formula	symmetry	system	functional	remark	result
4H-carborundum	#186	defect pair of C on the Si site and an As atom occupying a Si lattice site (C$_{\mathrm{Si}}$–As$_{\mathrm{Si}}$), 4H polytype, charge +1, on the Si site with 4 C at 1.88 to 1.89 Å, atom: As with 4 C at 1.92 to 1.98 Å, part of the defect	DFT-r2SCAN	-	Bader charge of As (ground state) 1.28 e
cubic gallium monoarsenide	-	defect pair of a Sn atom occupying a Ga lattice site and a Mg atom occupying a Ga lattice site (Sn$_{\mathrm{Ga}}$–Mg$_{\mathrm{Ga}}$), charge 0, atom: As with 2 Ga at 2.43 Å, 1 Mg at 2.55 Å and 1 Sn at 2.57 Å, 2.6 Å from the defect	DFT-r2SCAN	-	Bader charge of As (ground state) -0.90 e; change in the Bader charge of As (from the perfect crystal) -0.23 e
wurtzite GaN	P63mc	As on N's site next to Li on Ga's site, charge 0, atom: As with 3 Ga at 2.34 to 2.35 Å, 1 Li at 2.39 Å and 3 N at 2.82 to 2.89 Å, part of the defect	DFT-r2SCAN	HSE06 may give another structure	Bader charge of As (ground state) -0.49 e